Crystal	Space group	Case	Method	Remark	Ionization energy [eV]	measured
Bi2SSb2Se2Te3	-	2D sheet	r²SCAN	doubtful	5.43	-
lithium fluoride (LiF)	-	(001) surface, film 13.7 angstroms in thickness	GGA-PBE	-	7.65	LiF (Fm-3m): ionisation energy = 12 eV (photoemission threshold, Eg + Ea)
GeSi(100) slab	I-4m2	slab thickness 3.9 Å, H-passivated	PBE0@PBE	-	5.73	-
zirconium silicate (ZrSiO4)	I-4m2	(100) surface, film 3.8 angstroms in thickness	GGA-PBE	-	7.30	-
silver perrhenate (AgReO4)	I41/a	(001) surface, film 8.5 angstroms in thickness	r²SCAN	-	7.36	-
ferroelectric LiNbO3	R3c	(11-20) surface, 10.3 Å film	HSE06@PBE	-	8.14	-
Hf3Se8Zr	P-3m1	2D sheet, 2-layer-thick film	DFT-LDA	-	5.70	-
GaLiSSe(100) slab	Pmn21	film 5.8 angstroms in thickness	HSE06@PBE	-	6.55	-